amorphous InGaZnO4 with a low mass density of 5.53 g cm⁻³, Zn atom (bonded to 5 O; to 4 O without the defect; 3.23 Å from the defect) at an O vacancy (charge 0; the missing O was bonded to 1 In, 1 Ga and 1 Zn; nearest metals Zn at 2.2 Å, In at 2.2 Å, Ga at 2.6 Å, Zn at 3.2 Å and Zn at 3.3 Å); HSE06 on r2SCAN geometries (remark: such values missed their lab check; a learned potential made the glass; it may ionize in a larger cell; the sign means little, as η is near 1); nuclear quadrupole coupling constant C_Q of ⁶⁷Zn: 22.0 MHz